Computed values

A Br atom (no bond to the surface; accepting 3 H bonds from N) of reacted HBr (split into Br (with no bond to the surface) and H (on N)) on β-Si3N4(0001) with 6.0 Si-H and 6.0 NH per nm² (0.67 nm⁻² coverage) was studied in PBEsol ΔSCF on r²SCAN+rVV10 geometries (remark: not checked against measurements; other products may be lower), where its Br 3d5/2 binding energy shift relative to Br bonded to H in gas-phase HBr equals -5.72 eV.

A Br atom (bonded to Si, and to Hf of the surface; one of 2 alike) of intact adsorbed SiBr4 on hydroxylated monoclinic HfO2(-111), with 2.3 terminal OH and 2.3 bridging OH per nm² (coverage 0.76 per nm²) was studied in HSE06 ΔSCF on r²SCAN+rVV10 geometries (remark: not checked against measurements; partly dissociated, with a bond stretched by over 18%; at best metastable, as a reacted form is lower), where its Br 3d5/2 binding energy shift relative to Br bonded to Si in gas-phase SiBr4 equals -2.43 eV.

A Br atom (bonded to Hf, and to Co of the surface; one of 2 alike) of intact adsorbed HfBr4 on bare Co(0001) surface (1.19 nm⁻² coverage) was studied in RPBE ΔSCF on r²SCAN+rVV10 geometries (remark: not checked against measurements), where its ΔBE(Br 3d5/2) vs. Br bonded to Hf in HfBr4(g) (adsorbate-free surface work function Φ added) equals -2.28 eV.